crystal & method & result \\
\hline
gaseous TeClI & PBE0-D3(BJ) & distance from the central Te to the ligand Cl atom 2.329 Å; distance from the central Te to the ligand I atom 2.670 Å; IAO charge on the central Te 0.40 e; q_Bader(Te), central atom 0.63 e \\
gaseous TeCl(OSiMe3) & PBE0-D3(BJ) & distance from the central Te to the ligand Cl atom 2.334 Å; distance from the central Te to the ligand O atom 1.927 Å; IAO charge on the central Te 0.73 e; q_Bader(Te), central atom 1.02 e \\
gaseous TeCl(OH) & PBE0-D3(BJ) & distance from the central Te to the ligand Cl atom 2.330 Å; distance from the central Te to the ligand O atom 1.942 Å; IAO charge on the central Te 0.73 e; q_Bader(Te), central atom 1.01 e \\
gaseous TeCl(OiPr) & PBE0-D3(BJ) & distance from the central Te to the ligand Cl atom 2.338 Å; distance from the central Te to the ligand O atom 1.930 Å; IAO charge on the central Te 0.72 e; q_Bader(Te), central atom 1.01 e \\
gaseous TeCl(NMe2) & PBE0-D3(BJ) & distance from the central Te to the ligand Cl atom 2.381 Å; distance from the central Te to the ligand N atom 1.965 Å; IAO charge on the central Te 0.59 e; q_Bader(Te), central atom 0.89 e \\
gaseous TeCl(NHMe) & PBE0-D3(BJ) & distance from the central Te to the ligand Cl atom 2.373 Å; distance from the central Te to the ligand N atom 1.963 Å; IAO charge on the central Te 0.60 e; q_Bader(Te), central atom 0.90 e \\